Simulation summary

Within r2SCAN+rVV10, Bi$_3$Mg$_4$Cs in P4/mmm, No. 123 is found to have a ΔH$_f$ of -0.5 eV per atom.
Within DFT-r2SCAN, NH$_4$SnN$_2$I$_3$ in R3m, No. 160 is found to have a ΔH$_f$ of -0.4 eV per atom.
Within DFT-PBE, PdZnLa$_2$O$_6$ in P2$_1$/c, No. 14 is found to have a ΔH$_f$ of -2.2 eV per atom.
LuRbSe$_2$ in R$\bar{3}$m, No. 166 was studied in DFT-r2SCAN, where its ΔH$_f$ equals -2.0 eV per atom.
Within DFT-r2SCAN, ScNaTe$_2$ in Pnma, No. 62 is found to have a ΔH$_f$ of -1.4 eV per atom.
KSiBS4 in I222 was studied in DFT-r2SCAN, where its ΔH$_f$ equals -0.9 eV per atom.
Within DFT-r2SCAN, PdHfAs in Pnma, No. 62 is found to have a ΔH$_f$ of -0.8 eV per atom.
FeBiF$_6$ in R$\bar{3}$, No. 148 was studied in r2SCAN+U, where its ΔH$_f$ equals -2.6 eV per atom.